Formula, Symmetry, Method, Result
monoclinic CaCr(PO₄)₂, C2/m, r2SCAN+U, Cr NQCC (absolute value) 26.2 MHz; maximum chromium nuclear quadrupole resonance (NQR) frequency 13.6 MHz; EFG Vzz (P) -3.02 ×10²¹ V/m²; phosphorus electric field gradient (EFG) asymmetry parameter 0.60
monoclinic Sr₂PaScBi₄, P2/m, r2SCAN+rVV10, theoretical Eg^dir (with SOC) 0.13 eV